Relaxed structures from a DFT study of the aqueous cleavage of the Si-N bond of SiF3-NHSiF3 (a cluster model of silicon nitride) by water; 3 further explicit waters

They can include metastable forms and fragments. Learned potentials proposed many of the starting structures.

The reactants' complex (6 F, 9 H, 1 N, 4 O and 2 Si atoms, singlet), relaxed in B3LYP-D4 in a continuum of water:
22
pbc="F F F"
F 1.299 -2.941 1.131
Si 0.346 -1.671 1.021
F -1.097 -2.149 0.53
F 0.072 -1.317 2.561
N 0.967 -0.252 0.364
Si 1.429 0.215 -1.184
F 2.747 -0.425 -1.805
F 1.833 1.76 -1.038
F 0.306 0.271 -2.319
O -1.68 2.412 0.704
O 0.764 -2.214 -1.411
O 0.616 1.957 2.112
O -2.43 0.294 -0.925
H 0.963 0.544 1.042
H -2.461 2.622 1.236
H -1.945 1.637 0.152
H 1.45 -2.865 -1.632
H 0.001 -2.432 -1.971
H -0.226 2.183 1.641
H 1.209 2.704 1.938
H -2.361 -0.569 -0.486
H -1.8 0.239 -1.662

The products' complex (6 F, 9 H, 1 N, 4 O and 2 Si atoms, singlet), relaxed in B3LYP-D4 in a continuum of water:
22
pbc="F F F"
F 3.796 1.217 -0.298
Si 2.266 1.112 0.155
F 1.985 2.469 0.941
F 2.264 -0.046 1.246
N 1.356 0.796 -1.22
Si -1.95 0.952 0.627
F -0.321 0.878 1.096
F -2.233 2.067 1.792
F -3.595 0.992 0.19
O -0.202 -2.352 0.911
O -2.086 -0.679 1.047
O 0.781 -1.972 -1.346
O -1.462 1.462 -0.881
H 0.357 1.054 -1.212
H 0.253 -2.211 -0.041
H -2.96 -1.074 0.903
H 0.462 -2.146 1.593
H 1.592 -2.484 -1.501
H -0.973 -1.66 1.001
H 1.056 -1.016 -1.367
H -2.173 1.594 -1.525
H 1.787 1.048 -2.111

An intermediate (6 F, 9 H, 1 N, 4 O and 2 Si atoms, singlet), relaxed in B3LYP-D4 in a continuum of water:
22
pbc="F F F"
F -1.524 -0.149 1.555
Si -2.136 1.027 0.655
F -3.343 0.338 -0.126
F -2.833 2.007 1.705
N -1.043 1.892 -0.262
Si -0.035 1.249 -1.528
F -0.777 -0.29 -1.226
F 0.672 2.757 -1.815
F -0.581 1.179 -3.068
O 1.153 -0.644 2.645
O 1.883 -1.46 0.318
O -0.12 -2.84 -0.505
O 1.462 0.533 -1.251
H -0.951 2.886 -0.052
H 0.235 -0.347 2.519
H 1.637 0.144 2.939
H 1.63 -1.134 1.257
H 1.154 -2.12 0.028
H -0.527 -2.049 -0.915
H 0.06 -3.451 -1.237
H 2.219 1.133 -1.329
H 1.764 -0.66 -0.308

The products' complex (6 F, 9 H, 1 N, 4 O and 2 Si atoms, singlet), relaxed in B3LYP-D4 in a continuum of water:
22
pbc="F F F"
F -1.757 1.322 3.097
Si -1.075 0.612 1.837
F -1.807 -0.807 1.802
F -1.572 1.433 0.568
N 0.576 0.511 1.846
Si 1.166 -1.88 -0.373
F 1.646 -3.091 -1.291
F 0.833 -2.551 1.026
F 2.443 -0.959 -0.201
O 0.416 1.517 -2.063
O -2.469 -1.811 -1.057
O -0.026 -1.063 -1.026
O 1.962 2.379 0.053
H 1.142 1.173 1.295
H 0.906 1.411 -2.893
H 0.22 0.603 -1.768
H -3.003 -1.302 -1.689
H -2.848 -1.609 -0.186
H 1.097 0.041 2.583
H -1.004 -1.364 -1.056
H 1.432 2.136 -0.744
H 1.722 3.299 0.241

An intermediate (6 F, 9 H, 1 N, 4 O and 2 Si atoms, singlet), relaxed in B3LYP-D4 in a continuum of water:
22
pbc="F F F"
F 2.746 2.247 -0.651
Si 3.113 1.849 0.849
F 2.921 3.193 1.687
F 4.689 1.593 0.833
N 2.34 0.495 1.453
Si 0.626 0.308 1.639
F 0.775 -1.282 2.152
F -0.122 0.728 3.027
F 0.412 1.884 1.029
O -2.542 -1.42 -2.417
O -1.174 -2.532 -0.287
O -0.407 -0.237 0.385
O -1.45 0.967 -1.554
H 2.93 -0.297 1.71
H -2.14 1.607 -1.318
H -3.51 -1.491 -2.404
H -0.68 -1.227 0.21
H -1.782 -2.956 0.34
H -2.28 -1.72 -3.303
H -1.727 -2.267 -1.062
H -1.922 0.197 -1.956
H -0.817 0.361 -0.364

An intermediate (6 F, 9 H, 1 N, 4 O and 2 Si atoms, singlet), relaxed in B3LYP-D4 in a continuum of water:
22
pbc="F F F"
F 1.185 -2.087 -1.685
Si 1.645 -0.591 -1.471
F 2.416 -0.458 -0.1
F 2.711 -0.301 -2.611
N 0.342 0.541 -1.596
Si -1.419 -0.123 -0.812
F -1.863 1.434 -0.793
F -1.637 -0.868 -2.236
F -2.864 -0.654 -0.205
O 0.594 1.181 2.169
O 1.215 2.691 -0.036
O -1.355 -2.471 2.168
O -0.463 -0.757 0.358
H 0.189 0.845 -2.567
H 1.018 2.265 0.835
H 1.379 0.847 2.629
H 0.663 3.486 -0.064
H 0.61 1.417 -1.067
H -1.674 -3.295 1.766
H -2.112 -2.139 2.677
H -0.862 -1.395 1.019
H 0.282 0.431 1.623
